Formula, Theory, Result
single rhodium atom substituted into the copper lattice 1.2 Å beneath the (110) face, rev-vdW-DF2, height of the rhodium atom over the uppermost atoms of the pristine surface -1.12 Å; distance of Rh from the ideal lattice position 0.04 Å; closest rhodium–copper contact distance 2.53 Å; AIM atomic charge q_Rh -0.37 e; maximum host-atom displacement 0.06 Å
single rhodium atom substituted into the niobium lattice 4.6 Å beneath the (110) face, rev-vdW-DF2, height of the rhodium atom over the uppermost atoms of the pristine surface -4.61 Å; distance of Rh from the ideal lattice position 0.03 Å; closest rhodium–niobium contact distance 2.80 Å; AIM atomic charge q_Rh -1.32 e; maximum host-atom displacement 0.07 Å
"Rh_Co in CoSi2(110) (top surface layer, Co/Si-terminated)", rev-vdW-DF2, height of the rhodium atom over the uppermost atoms of the pristine surface 0.15 Å; distance of Rh from the ideal lattice position 0.15 Å; closest rhodium–silicon contact distance 2.41 Å; AIM atomic charge q_Rh -1.14 e; maximum host-atom displacement 0.15 Å
one Rh atom filling a single Mo vacancy 1.5 Å beneath the Si-terminated (110) facet of Mo3Si, rev-vdW-DF2, height of the rhodium atom over the uppermost atoms of the pristine surface -1.61 Å; distance of Rh from the ideal lattice position 0.08 Å; closest rhodium–molybdenum contact distance 2.49 Å; closest rhodium–silicon contact distance 2.66 Å; AIM atomic charge q_Rh -0.70 e; maximum host-atom displacement 0.06 Å
single rhodium atom substituted into the molybdenum lattice 1.4 Å beneath the (100) face, rev-vdW-DF2, height of the rhodium atom over the uppermost atoms of the pristine surface -1.20 Å; distance of Rh from the ideal lattice position 0.27 Å; closest rhodium–molybdenum contact distance 2.66 Å; AIM atomic charge q_Rh -0.80 e; maximum host-atom displacement 0.36 Å